Simulation summary

Within r²SCAN+rVV10, Y3TaO7 (C2221) (remark: doubtful: it includes the strain energy of another functional's geometry) is found to have an E_f of -3.82 eV atom⁻¹.
Ge7 Si2 Sn1 (R3m) was studied in vdW-DF (remark: doubtful), where its density of electronic states g(E) within roughly 0.2 eV on either side of the Fermi level equals 0.034 states/eV per atom.
As5 Ga3 In2 (R3m) (+2% equibiaxial strain in (0001)) was studied in PBE, where its energy difference ΔE with respect to the unstrained lattice equals 7.191 meV per atom and its mean in-plane stress σ_∥ (positive = tensile) equals 2.189 GPa.
Within mBJ, Cd1 Pb3 S1 Se3 (R3m) is found to have a directionally averaged hole effective mass (harmonic mean) of 0.287 m₀.
Nb1 O8 Ta2 Ti1 (Cmmm) was studied in r2SCAN, where its density of electronic states g(E) within roughly 0.4 eV on either side of the Fermi level equals 0.403 states/eV per atom, its electron spin polarization in an energy window around E_F equals 50.24 % and its highest spin magnetic moment among all atomic sites equals 0.751 Bohr magnetons.
Mg2 S1 Se1 (R3̄m) was studied in MACE-MPA-0 (machine-learned potential), where its G_Hill equals 45.17 GPa, its Hill-averaged Young's modulus equals 111.1 GPa, its elastic stiffness c11 equals 129.5 GPa, its elastic stiffness c12 equals 39.11 GPa, its elastic stiffness c13 equals 37.44 GPa and its elastic stiffness c33 equals 130.8 GPa.
Ga1 N2 Y1 (P4/mmm) (pressurized to 3 GPa) was studied in LDA, where its atomic volume equals 12.0 Å³ per atom.
Within PBE, As1 Cr1 Cu1 I1 (R3m) is found to have a mass density of 5.760 g cm⁻³, a mean nearest-neighbour (NN) spacing of 2.453 Å, an a-axis length of 3.910 Å, a cell length c of 20.73 Å and a ⟨d⟩ from the I site to its 6 NNs of 2.868 Å.
Within PBE+D3(BJ), Te2 Zr1 (P3̄m1) (+0.75% equibiaxial strain in (0001)) is found to have a lattice strain Δd/d_0 of the (0001) planes of -0.343 %.
Hf1 Se4 Zr1 (P4̄m2) was studied in PBEsol, where its E_f equals -1.07 eV atom⁻¹.
C1 Ge2 Si3 (P3m1) (-4.5% equibiaxial strain in (0001)) was studied in PBEsol, where its atomic volume equals 16.4 Å³ per atom.
Within PBE+U, Cs2 Ge2 Ni2 O7 (P3̄1m) is found to have a highest spin magnetic moment among all atomic sites of 1.810 Bohr magnetons.
Al1 As2 Ga2 P1 (Imm2) (-1% equibiaxial strain in (001)) was studied in PBE, where its effective mass of electrons equals 0.08 m₀.
rhombohedral KO₃I (R3m) was studied in PBE, where its static dielectric constant equals 9.4. Measurements on KO3I (P1) find a static permittivity of 10 (293 K, at 100 kHz).
Within PBE, a 2D sheet of Se2 Ti1 (+1% in-plane biaxial strain) is found to have a mean nearest-neighbour (NN) spacing of 2.572 Å, a height difference Δz between the highest and lowest atoms of 3.071 Å, a minimum first-shell distance around Ti of 2.572 Å and a longest Ti bond length in the first coordination shell of 2.572 Å.
Si1 Ti1 (Cmmm) was studied in PBEsol, where its density of electronic states g(E) within roughly 0.2 eV on either side of the Fermi level equals 0.568 states/eV per atom and its Fermi velocity averaged over the Fermi surface equals 4.436 10⁵ m/s.
Al1 Ga1 N2 (Pm) was studied in MACE-MPA-0 (machine-learned potential), where its atomic volume equals 11.2 Å³ per atom.
Within GW (G₀W₀@PBE), Al1 Ga1 In2 O6 (P6̄m2) (+2% equibiaxial strain in (112̄0)) is found to have a calculated VBM–CBM gap of 3.18 eV.
Within SevenNet-0 (machine-learned potential), Al1 Ga3 In1 Sb5 (Imm2) is found to have a bulk modulus B of 41 GPa.
Within mBJ, Lu4 O12 Ti3 (R3̄) (-3% equibiaxial strain in (0001)) is found to have a calculated minimum direct band gap of 4.039 eV.
Al3BN4 (P-43m) was studied in PBE+D3(BJ), where its ⟨ε_∞⟩ equals 4.859.
Au3 Sb4 Y3 (I4̄3d) ((001) in-plane biaxial strain of +2.4%, no out-of-plane cell relaxation) was studied in r2SCAN (remark: doubtful), where its effective mass of electrons equals 0.28 m₀.
Within BLYP, Al1 Ga1 In3 N5 (R3m) (remark: doubtful: the gap is so narrow that the bands may be inverted) is found to have an effective mass of electrons of 0.05 m₀.
A 2D sheet of O1 Pb1 was studied in PBE, where its electron affinity (EA) equals 2.02 eV.